Computed values

| crystal | case | method | remark | result |
|---|---|---|---|---|
| adsorbate-free Rh(111) | S atom (bonded to O and 2 Cl, and to Rh of the surface) of intact adsorbed SOCl2, 1.01 nm⁻² coverage | r2SCAN ΔSCF on r2SCAN+rVV10 geometries | not checked against measurements; at best metastable, as a reacted form is lower | S 2p3/2 core-level shift relative to S bonded to O and 2 Cl in gas-phase SOCl2, with the work function of the adsorbate-free surface added -3.92 eV; initial-state part of the S 2p3/2 shift (relative to S bonded to O and 2 Cl in gaseous SOCl2, after adding the adsorbate-free surface's work function) 0.14 eV; final-state (screening) part of the S 2p3/2 shift (relative to S bonded to O and 2 Cl in gaseous SOCl2, after adding the adsorbate-free surface's work function) -4.06 eV |
| bare C54-TiSi2(001) | S atom (bonded to 2 C, and to Ti of the surface) of intact adsorbed thiophene, coverage 0.64 per nm² | RPBE ΔSCF on r2SCAN+rVV10 geometries | not checked against measurements; the thin slab distorts; the surface is metastable, as it has a lower form | core-level S 2p3/2 binding-energy shift (relative to S bonded to 2 C in gaseous thiophene, after adding the adsorbate-free surface's work function) -2.80 eV |
| adsorbate-free Cu(111) | S atom (bonded to 3 Cu of the surface) of reacted COS (split into CO (on Cu) and S (on Cu)), 1.14 nm⁻² coverage | RPBE ΔSCF on r2SCAN+rVV10 geometries | not checked against measurements; other products may be lower | BE(S 2p3/2) + Φ(adsorbate-free surface) − BE(S 2p3/2, S bonded to C in COS gas) -5.24 eV |
| pristine NiSi(010) in the Pnma setting with b as the smallest lattice parameter | S atom (bonded to H and C, and to Ni of the surface) of intact adsorbed EtSH, 0.89 nm⁻² coverage | RPBE ΔSCF on r2SCAN+rVV10 geometries | not checked against measurements; the thin slab distorts; the surface is metastable, as it has a lower form; at best metastable, as a reacted form is lower | core-level S 2p3/2 binding-energy shift (relative to S bonded to H and C in gaseous EtSH, after adding the adsorbate-free surface's work function) -0.89 eV |
| bare cubic TaN(100), distorted | S atom (in F2S; bonded to 2 F, and to Ta of the surface) of reacted SF6 (split into F2S (on Ta) and 4 × F (on Ta)), coverage 0.65 per nm² | PBEsol ΔSCF on r2SCAN+rVV10 geometries | not checked against measurements; the thin slab distorts; the surface is metastable, as it has a lower form; the slab is probably too thin, so it may be 0.4 eV off; other products may be lower | S 2p3/2 binding energy shift relative to S bonded to 6 F in gas-phase SF6, with the work function of the adsorbate-free surface added -10.73 eV |
| bare NiAl(110) | S atom (bonded to 2 H, and to Ni of the surface) of intact adsorbed H2S, coverage 1.08 per nm² | r2SCAN ΔSCF on r2SCAN+rVV10 geometries | not checked against measurements | S 2p3/2 binding energy shift relative to S bonded to 2 H in gas-phase H2S, with the work function of the adsorbate-free surface added -1.36 eV; initial-state component of the S 2p3/2 XPS chemical shift with respect to S coordinated by 2 H in gaseous H2S, after addition of the adsorbate-free substrate's work function 2.13 eV; screening contribution ΔE_scr to the S 2p3/2 XPS shift from S with 2 H nearest neighbours in H2S vapour, after adding the surface's pre-adsorption work function -3.49 eV |
| a-Al2O3 functionalized with OH at 7.2 groups/nm² | S atom (in a molecule with no bond to the surface; bonded to H and C) of intact adsorbed PhSH, 0.90 nm⁻² coverage | r2SCAN ΔSCF on r2SCAN+rVV10 geometries | not checked against measurements; one small patch, and a learned potential made the glass; the surface is metastable, as it has a lower form | core-level S 2p3/2 binding-energy shift (relative to S bonded to H and C in gaseous PhSH) 0.11 eV; initial-state part of the S 2p3/2 shift (relative to S bonded to H and C in gaseous PhSH) 1.05 eV; final-state (screening) part of the S 2p3/2 shift (relative to S bonded to H and C in gaseous PhSH) -0.94 eV |
| Si(100)-(2×1):Cl with Cl–Si–Si–Cl dimers | S atom (bonded to 2 Si of the surface) of adsorbed atomic S, 0.85 nm⁻² coverage | r2SCAN ΔSCF on r2SCAN+rVV10 geometries | not checked against measurements; a bond of the surface opens | EB(S 2p3/2) − EB(S 2p3/2 of S bonded to 2 H in gas-phase H2S) -2.75 eV; initial-state component of the S 2p3/2 binding energy shift with respect to S coordinated by 2 H atoms in gaseous H2S 0.71 eV; final-state relaxation contribution to the S 2p3/2 chemical shift from sulfur bonded to 2 hydrogen atoms in the free H2S molecule -3.46 eV |
| Mo(110) surface with a 1/2 ML (2×1) oxygen overlayer in threefold sites | S atom (in CH3S; bonded to C, and to 3 Mo of the surface) of reacted MeSH (split into CH3S (on Mo) and H (on Mo)), 0.89 nm⁻² coverage | PBEsol ΔSCF on r2SCAN+rVV10 geometries | not checked against measurements; other products may be lower | core-level S 2p3/2 binding-energy shift (relative to S bonded to H and C in gaseous MeSH, after adding the adsorbate-free surface's work function) -1.90 eV |
| bare monoclinic HfO2(001) | S atom (bonded to H and C, and to Hf of the surface; donating an H bond to O) of intact adsorbed EtSH, coverage 0.95 per nm² | HSE06 ΔSCF on r2SCAN+rVV10 geometries | not checked against measurements; the surface is metastable, as it has a lower form; at best metastable, as a reacted form is lower | S 2p3/2 core-level shift relative to S bonded to H and C in gas-phase ethanethiol 0.00 eV |
| (2×2)-O/Ru(0001) (0.25 ML, hcp hollow) | S atom (bonded to 3 Ru of the surface) of reacted COS (split into CO (on Ru) and S (on Ru)), 0.99 nm⁻² coverage | r2SCAN ΔSCF on r2SCAN+rVV10 geometries | not checked against measurements; other products may be lower | BE(S 2p3/2) + Φ(adsorbate-free surface) − BE(S 2p3/2, S bonded to C in COS gas) -4.10 eV; S 2p3/2 BE shift, initial-state part (adsorbate-free surface WF added, reference: S bonded to C in gas-phase COS) 0.27 eV; core-hole screening part of the S 2p3/2 CLS relative to S bonded to C in an isolated COS molecule, with the pre-adsorption surface work function added to the binding energy -4.37 eV |
| adsorbate-free Ir(111) | S atom (bonded to 3 Ir of the surface) of reacted H2S (split into S (on Ir) and 2 × H (on Ir)), 0.98 nm⁻² coverage | PBEsol ΔSCF on r2SCAN+rVV10 geometries | not checked against measurements; other products may be lower | S 2p3/2 binding energy shift relative to S bonded to 2 H in gas-phase H2S, with the work function of the adsorbate-free surface added -2.29 eV |